Simulation summary

4H-SiC [P6₃mc], Be incorporated on the Si sublattice adjacent to Cl incorporated on the C sublattice, 4H polytype, charge 0, spin 1/2, on the hexagonal site of C and the quasi-cubic site of Si, about C1 symmetry, nucleus: Be with 3 C at 1.80 to 1.81 Å and 1 Cl at 2.23 Å, part of the defect, 3.89 Å from the atom with the most spin
functional: DD-PBE0 on HSE06 geometries
isotropic ⁹Be hyperfine coupling a: -0.03 MHz
axial ⁹Be hyperfine coupling b (A∥ = a + 2b): -0.10 MHz
quadrupole coupling eQVzz/h of ⁹Be: 2.05 MHz
net spin on the atom (in its Voronoi cell): 0.004 electrons